Computed values

Task: estimate the HSE06-D3(BJ)//r²SCAN+rVV10 result for the reaction O-H* + SiMe2(NMe2)2 → O-SiMe2(NMe2)* + HNMe2 (SiMe2(NMe2)2 = bis(dimethylamino)dimethylsilane) on Cu2O(100) with a bridging OH density of 5.6 nm⁻², as a model of the native oxide on Cu (slab cell with a surface area of 1.43 nm²) (remark: r2SCAN+rVV10 missed its lab check on barriers).
Answer: Ea from the adsorbed state 0.99 eV and transition-state energy referenced to the reactants at infinite separation -0.11 eV

Q: What does optB88-vdW//r²SCAN+rVV10 give for the reaction RuO4 → RuO4* (between the inhibitors) at a full inhibitor layer of benzotriazole (bound by benzotriazole → C6H4N3* + ½ H2; 5.0 per nm²) on bare TiN(100) (1.78 nm² cell) (remark: not checked against measurements; the adsorbed precursor is ionized, so this holds only at about one per cell; the top may be a constrained point on the way into the layer)?
A: The Ea from the adsorbed state is 3.19 eV.

Q: What does r²SCAN+rVV10 give for the reaction Si-H* + HfI4 → Si-HfI3* + HI (ligand exchange on a hydrogen-ended surface) on Si(100)-(2×1):H, one H per surface dimer atom (lateral cell area of 1.18 nm²) (remark: not checked against measurements)?
A: The activation barrier from the adsorbed state is 1.72 eV, the apparent barrier referenced to separated reactants is 1.26 eV, the Ea,rev (from adsorbed products) is 0.33 eV and the max(Ej − Ei) over all states i and later states j of the reaction path, including the desorbed state is 1.73 eV.

Q: What does rev-vdW-DF2//r²SCAN+rVV10 give for the reaction Si2H6(g) → SiH3* + SiH3* (dissociative adsorption; the two halves go to the two atoms of one dimer) at whichever two nearby dimer atoms give the lowest path (bare Si and bare Si) on otherwise bare Ge(001)-2×1 surface with a full top layer of Si atoms (lateral cell area of 2.56 nm²) (remark: r2SCAN+rVV10 missed its lab check on barriers; a lower path may exist)?
A: The activation barrier from the adsorbed state is 0.69 eV, the apparent barrier referenced to separated reactants is 0.15 eV, the Ea,rev is 2.45 eV and the maximum uphill energy along the reaction pathway, from any state to any later one is 0.69 eV.

Task: estimate the rev-vdW-DF2//r²SCAN+rVV10 result for the reaction O-H* + SiH2(NEt2)2 → O-SiH2(NEt2)* + HNEt2 (first ligand exchange) on hydroxylated m-HfO2(-111) (2.3 terminal OH nm⁻², 2.3 bridging OH nm⁻²) (lateral cell area of 1.31 nm²) (remark: r2SCAN+rVV10 missed its lab check on barriers; a barrierless path may exist; a higher saddle may lie on the way; a lower path may exist; the reference surface relaxed to a lower form).
Answer: activation barrier from the adsorbed state 0.25 eV, apparent barrier referenced to separated reactants -0.78 eV and max(Ej − Ei) over all states i and later states j of the reaction path, including the desorbed state 0.89 eV

Task: estimate the optB88-vdW//r²SCAN+rVV10 result for the reaction C2H3O2* + H* → AcOH at a full inhibitor layer of acetic acid (bound by AcOH + OH* → C2H3O2* + H2O; 3.4 per nm²) on amorphous SiO2 surface with an OH density of 4.1 nm⁻² (slab cell with a surface area of 1.45 nm²) (remark: r2SCAN+rVV10 missed its lab check on layers' densities and losses; one patch of a glass that a learned potential made; the slab has a lower form).
Answer: energy barrier to reaction 1.38 eV, ΔEr (products adsorbed on the surface) 0.78 eV, ΔE_rxn to the separated products 1.64 eV and desorption energy E_des of the gas-phase product 0.86 eV

Task: estimate the r²SCAN+rVV10 result for the reaction C7H5O* + H2O → benzaldehyde + OH* at a full inhibitor layer of benzaldehyde (bound by benzaldehyde → C7H5O* + ½ H2; 2.5 per nm²) on bare Ru(0001) (1.57 nm² cell) (remark: this method missed its lab check on layers' densities and losses; includes a rearrangement of the surface).
Answer: Ea from the adsorbed state 1.28 eV

Task: estimate the r²SCAN+rVV10 result for the reaction O-AlMe2* + O3 → O-AlMe(CH2-OOOH)* (oxidant's insertion; following O-H* + AlMe3 → O-AlMe2* + CH4; the grafted Al is bonded to one O and one OH of the surface) on hydroxylated α-Al2O3(0001) surface (15.3 bridging OH nm⁻²) (lateral cell area of 1.37 nm²) (remark: not checked against measurements; a higher saddle may lie on the way; an electron probably moves on adsorption; its electronic state is in doubt; one determinant describes ozone poorly; the surface has already gained unpaired spins).
Answer: activation barrier from the adsorbed state 0.95 eV and maximum uphill energy along the reaction pathway, from any state to any later one 0.95 eV

Q: What does ωB97M-V//r²SCAN+rVV10 give for the reaction C6H5S* + H2 → PhSH + H* at a full inhibitor layer of benzenethiol (bound by PhSH + NH2* → C6H5S* + NH3; 3.4 per nm²) on amorphous Si3N4 with 4.3×10¹⁴ cm⁻² NH2 and 4.3×10¹⁴ cm⁻² NH (slab cell with a surface area of 1.16 nm²) (remark: r2SCAN+rVV10 missed its lab check on layers' densities and losses; its edge-sharing tetrahedra may be unusually reactive; one patch of a glass that a learned potential made; the slab has a lower form)?
A: The Ea from the adsorbed state is 2.50 eV, the transition-state energy referenced to the reactants at infinite separation is 2.42 eV, the reaction energy from the separated reactants to the adsorbed products is 0.27 eV, the ΔE_rxn (separated reactants → separated products) is 1.15 eV and the desorption energy E_des of the gas-phase product is 0.89 eV.

Q: What does rev-vdW-DF2//r²SCAN+rVV10 give for the ligand transfer F* + CCl4 → Cl* + CFCl3, which hands Cl to a top Zr atom (originally bonded to 6 F) on ZrF4(100) in the β phase (A = 1.54 nm² per surface cell) (remark: r2SCAN+rVV10 missed its lab check on barriers)?
A: The intrinsic activation energy (relative to the adsorbed reactant) is 0.56 eV, the energy of the TS referenced to the separated reactants is 0.21 eV, the Ea,rev (from an intermediate) is 0.18 eV and the largest cumulative energy rise from any state to a later one on the reaction and desorption pathway is 0.56 eV.

Task: estimate the r²SCAN+rVV10 result for the reaction C2H5* → H* + C2H4(g) (β-hydride elimination; the group's β H atom goes to the C atom that bore the alkyl) at two neighbouring atoms of a step's edge (C-C2H5 and C-H) on otherwise H-terminated 4H-SiC(0001) with bilayer steps (lateral cell area of 2.62 nm²) (remark: not checked against measurements; a lower path may exist).
Answer: ΔE‡ 3.46 eV and Ea,rev (from adsorbed products) 3.17 eV

Q: What does ωB97M-V//r²SCAN+rVV10 give for the reaction C4H12NSi* + H2 → C4H13NSi + H* at a full inhibitor layer of bis(dimethylamino)dimethylsilane (bound by SiMe2(NMe2)2 + H* → SiC4H12N* + C2H7N; 2.3 per nm²) on hydroxylated monoclinic ZrO2(-111), with 4.5 bridging OH per nm² (1.33 nm² cell) (remark: r2SCAN+rVV10 missed its lab check on layers' densities and losses; a higher saddle may lie on the way)?
A: The Ea from the adsorbed state is 1.91 eV and the transition-state energy referenced to the reactants at infinite separation is 1.72 eV.

Q: What does r²SCAN+rVV10 give for the reaction Ru(dmbd)(CO)3 → Ru(dmbd)(CO)2* + CO* (dissociative adsorption; dmbd = 2,3-dimethylbutadiene) on bare Al(111) (1.10 nm² cell) (remark: this method missed its lab check on barriers; a higher saddle may lie on the way)?
A: The activation barrier from the adsorbed state is 0.53 eV, the apparent barrier referenced to separated reactants is 0.13 eV, the Ea,rev is 0.55 eV and the maximum uphill energy along the reaction pathway, from any state to any later one is 0.53 eV.

Task: estimate the r²SCAN+rVV10 result for the reaction N-H* + SiHCl3 → N-SiHCl2* + HCl on amorphous Si2N2O surface terminated with 1.7 NH2, 3.4 OH and 3.4 NH groups per nm² (slab cell with a surface area of 1.18 nm²) (remark: this method missed its lab check on barriers; includes a surface proton's move; its edge-sharing tetrahedra may be unusually reactive; one patch of a glass that a learned potential made; the slab has a lower form).
Answer: Ea from the adsorbed state 0.51 eV

Q: What does HSE06-D3(BJ)//r²SCAN+rVV10 give for the reaction O-H* + HfCp2Me2 → O-Hf(C5H5)2Me* + CH4 (HfCp2Me2 = bis(cyclopentadienyl)dimethylhafnium) on amorphous TiO2 surface with an OH density of 4.1 nm⁻² (slab cell with a surface area of 1.46 nm²) (remark: r2SCAN+rVV10 missed its lab check on barriers; one patch of a glass that a learned potential made)?
A: The Ea from the adsorbed state is 0.41 eV and the transition-state energy referenced to the reactants at infinite separation is -0.96 eV.